| formula | space group | system | functional | remark | E_surf [J/m2] |
|---|---|---|---|---|---|
| Sc₅PtAu₄ | P4/mmm, no. 123 | (110) facet, 7.1 Å film | vdW-DF-cx | doubtful: it includes the strain energy of another functional's geometry | 1.62 |